Calculated properties

With GGA-PBEsol, we obtain for CdK2 (P6/mmm) (on the lattice of K2Ag) a computed bandgap of 0.00 eV.
Calculations on chalcopyrite zinc germanium arsenide (I-42d) with TM yield a computed bandgap of 0.45 eV. Measurements on it find a band gap of 1.15 eV.
Calculations on V6Ti2C4AsP3 (Cm) with HSE12s yield a computed bandgap of 0.00 eV.
With r²SCAN, we obtain for Ni3Mn3Fe (P1) (on the lattice of FeMn3Pd3) a computed bandgap of 0.00 eV.
With PBEsol+DMFT, we obtain for trirutile VTa2O6 (remark: not the ground state) a computed bandgap of 2.20 eV.
Calculations on SnNb2Ti (P42/mmc) with PBEsol+SOC yield a computed bandgap of 0.00 eV.
With HSE, we obtain for cadmium dolomite (CdMgC2O6) a computed bandgap of 5.67 eV.
Calculations on RhLiSe2 (P-3m1) with PBE0 yield a computed bandgap of 1.99 eV.
Calculations on Ag2N2C2SO (Pm) with HSE06+D3(BJ) yield a computed bandgap of 3.21 eV.
With GGA-PBEsol, we obtain for Ti4HfN5 (I4/mmm) (+2.25% uniaxial strain along [110]) a computed bandgap of 0.00 eV.
Calculations on MgCaGe (P-62m) (+2.4% uniaxial strain along [0001], other dimensions held) with PBE0 (remark: doubtful: the run may have ended in a false, metastable or unconverged electronic or spin state) yield a computed bandgap of 0.47 eV.
With GGA-PBEsol, we obtain for CsRbOsO4 (I-4) a computed bandgap of 1.34 eV.
With r²SCAN, we obtain for Ru2Ir3Cr (Amm2) (-1.5% uniaxial strain along [010], other dimensions held) a computed bandgap of 0.00 eV.
With HSE, we obtain for PbSr3H2 (Cmcm) (on the lattice of Ca3PbH2) a computed bandgap of 0.58 eV.
With DFT-LDA, we obtain for Sr2AgHgBi2 (P3m1) (-1.5% biaxial strain in the (0001) plane) a computed bandgap of 0.00 eV.
With HSE, we obtain for Bi2AuLiSe4 (P2/m) (on the lattice of LiAgBi2Se4) a computed bandgap of 0.00 eV.